Computed values

* a Si dangling bond (backed by two O and one Si) near the interface of SiO2 on Si(110), 1.4 Å into the amorphous SiO2 from interface 1, total charge -1, reaction: Si-H + H in a bond of the channel → bare Si + H2: HSE06 (remark: one path at one site in one model; the bonds that change differ from those named; the products have a lower arrangement; this method missed its lab check) energy of the final state relative to the neutral dangling bond alone, H2 in the gas and an electron at the conduction edge of Si 0.93 eV
* reaction Ta((CH3)3CN)(N(CH3)2)* → Ta((CH3)3CN)* + N(CH3)2* on Si-terminated TaSi2(10-12): RPBE//rev-vdW-DF2 (remark: this method puts whole depositions too far uphill) energy of reaction with all species adsorbed separately 0.60 eV
* the aqueous equilibrium [Ga(H2O)6]³⁺ + C2H4NO2⁻ ⇌ [Ga(C2H4NO2)(H2O)4]²⁺ + 2 H2O, ligand, in any protonation state: glycinate: DLPNO-CCSD(T)/CBS//B3LYP-D4 plus ωB97M-V/SMD solvation with no outer waters (remark: the same calculation in ωB97M-V/SMD missed its lab check; the method's mean absolute error on like measurements is 9.5 log units) base-10 logarithm of the binding constant K at 25 °C 24.3
* scandium-doped ZrO₂, antipolar orthorhombic phase (Pbca), 6.25% of cation sites doped, 1.56% of oxygen sites vacant as compensation, clamped to the polar phase's (001) plane at +1% biaxial strain, in its own lowest orientation, one quasi-random Zr30Sc2O63 cell: LDA (remark: not checked against measurements) film energy relative to the polar orthorhombic phase (Pca2_1) film -14.2 meV per formula unit
* Cu_i in amorphous Mo₂C, relaxed from the largest voids, mean over sites: PBEsol on r2SCAN geometries (remark: the same calculation in r2SCAN missed its lab check; a learned potential made the glass; single hops understate the barrier to diffusion) min Em (single hop) 1.49 eV, solution energy at the saddle point of the lowest-barrier hop, relative to bulk Cu 2.60 eV
* the reaction CCN* → C2* + N* on Rh(211): optB88-vdW//rev-vdW-DF2 (remark: not checked against measurements) energy of reaction with all species adsorbed separately -0.51 eV
* monoclinic hafnium(IV) oxide, complex of hydrogen at an interstitial site and fluorine at an interstitial site (Hᵢ–Fᵢ), charge -1, spin 1/2, about C1 symmetry, nucleus: H with 1 O at 0.97 Å and 1 Hf at 2.42 Å, part of the defect, 2.42 Å from the atom with the most spin: HSE06 (remark: this charge is never the stable one) isotropic hyperfine constant a of the ¹H nucleus 10.5 MHz, axial component b of the ¹H hyperfine tensor (with A∥ = a + 2b) 1.98 MHz, site spin magnetisation (Voronoi-cell integration) 0.013 electrons, l = 0 projected spin population in the atom's PAW sphere 0.002 electrons
* boron monoarsenide (BAs) [F4̄3m, cubic], antiphase boundary on (112), mean of two inequivalent boundaries: HSE06 on r2SCAN geometries (remark: not checked against measurements) planar fault energy 777 mJ/m²
* AlH₂I on the mixed aluminum/nickel-terminated NiAl (110) surface: rev-vdW-DF2 shortest Al-Ni distance (adsorbate Al, surface Ni) 2.40 Å, nearest-neighbour distance from adsorbate Al to surface Al 2.63 Å, shortest H-Ni distance (adsorbate H, surface Ni) 1.56 Å, shortest H-Al distance (adsorbate H, surface Al) 1.78 Å, length of the longest Al-H bond within the adsorbed species 1.85 Å, Al–I bond length in the adsorbate 2.49 Å
* a-InGaZnO (In:Ga:Zn = 2:1:2), O atom (neighbours Zn at 1.95 Å (which has 4 O), Zn at 2.09 Å (4 O), In at 2.15 Å (5 O), Zn at 2.16 Å (4 O); 2.66 Å from the defect) at interstitial H (charge 0; as H on metal; nearest metals Zn at 1.7 Å, Ga at 3.0 Å, Zn at 3.4 Å, In at 3.4 Å and In at 3.5 Å): r2SCAN (remark: a learned potential made the glass; the structure isn't a minimum in HSE06; this form is never the stable one in HSE06) site-projected s spin magnetisation (PAW sphere) 0.005 electrons, on-site p spin magnetisation within the PAW radius 0.099 electrons
* underdense amorphous InGaZnO₄ of density 4.75 g/cm³, O atom (bonded to 2 In and 1 Ga; 3.16 Å from the defect) at interstitial H (charge +1; as a hydroxyl; nearest metals Zn at 2.4 Å, In at 2.5 Å, Zn at 2.6 Å, Ga at 3.3 Å and Ga at 3.7 Å): HSE06 on r2SCAN geometries (remark: such values missed their lab check; a learned potential made the glass) ¹⁷O quadrupolar coupling constant C_Q 5.16 MHz
* gas-phase dissociation RuMeCl2 → RuMeCl + Cl: ωB97M-V//ωB97X-D3(BJ) (remark: not checked against measurements; a ground state's spin is unsure) bond dissociation energy at 0 K 3.60 eV